DFT results

Crystal; Case; Theory; Remark; Interaction energy at a separation of 0.2 Å [eV]; Interaction energy at a separation of 0.25 Å [eV]; Interaction energy at a separation of 0.3 Å [eV]; Interaction energy at a separation of 0.35 Å [eV]; Interaction energy at a separation of 0.4 Å [eV]; Interaction energy at a separation of 0.45 Å [eV]
isolated neutral K–K atom pair; state: lowest found, energy reference: free atoms; scalar-relativistic LDA; not checked against measurements; 7108.5; 4568.1; 3073.3; 2109.0; 1500.6; 1104.7